## amorphous In-Ga-Zn oxide (In:Ga:Zn = 2:1:1), Zn atom (bonded to 4 O at 1.89 to 2.13 Å), defect-free, quenched sample 2
LAK on r2SCAN geometries results
remark: such values missed their lab check; a learned potential made the glass
quadrupole coupling C_Q of ⁶⁷Zn: 29.7 MHz

## gaseous IrO2Cl, name: chlorodioxoiridium
B2GP-PLYP-D3(BJ)//ωB97X-D3(BJ) results
remark: not checked against measurements
vertical electron affinity: 1.81 eV
adiabatic electron affinity: 2.38 eV
anion vertical detachment energy: 3.36 eV